formula & space group & case & functional & result \\
\hline
L12 ScPt3 & Pm-3m & - & r²SCAN & elastic shear modulus 98 GPa; elastic modulus 255 GPa \\
CsZnI$_3$ & Cmc2$_1$ & (221) face & r2SCAN+rVV10 & E$_{surf}$ 0.20 J/m2 \\
Cu$_2$ZnSiTeS$_3$ & Cm & - & r²SCAN & density ρ 4.65 g/cc; energy relative to the most stable decomposition products 50 meV atom⁻¹; cohesive energy (E$_{coh}$) 3.65 eV atom⁻¹ \\
Sc5AsS4 & Immm & - & r²SCAN & density ρ 3.89 g/cc; energy relative to the most stable decomposition products 13 meV atom⁻¹; cohesive energy (E$_{coh}$) 5.48 eV atom⁻¹; density of states at the Fermi energy 0.48 per eV per atom \\
LiTl$_4$F$_5$ & I4/m & - & r²SCAN & elastic shear modulus 12 GPa; elastic modulus 31 GPa \\
Li$_2$Cu$_3$Ge & R-3m & - & r²SCAN & ratio of the two largest principal plasma energies (smaller/larger) 0.63; α$_{sol}$ (flat surface) 32 %; visible light transmittance of a film 10 nm thick 32 %; Q$_{LSP}$ (−ε′/ε″) at 633 nm 0.91; reflectivity R(λ = 633 nm) 68 %; 633 nm reflectivity contrast between light polarizations 10 points \\
Ba$_2$Ta$_2$O$_7$ & Cmcm & - & MPB, on r2SCAN+rVV10 with the gap of HSE06 & minimum center-to-center spacing of two waveguides at a wavelength of 450 nm 711 nm \\
Al$_2$Ge$_2$O$_7$ & C2/c & temperature: 300 & Boltzmann equation in the hybrid HSE06 & average lattice thermal conductivity at 300 K from the Boltzmann transport equation (HSE06) 12.73 W/mK; κ$_L$ along the lowest-κ direction at 300 K (HSE06, BTE) 12.21 W/mK; κ$_L$,max/κ$_L$,min at 300 K (HSE06, BTE) 1.07; avg. phonon linewidth/frequency (300 K, BTE, HSE06) 1.23 %; coherence fraction κ$_C$/κ$_L$ at 300 K (HSE06, BTE) 4.38 % \\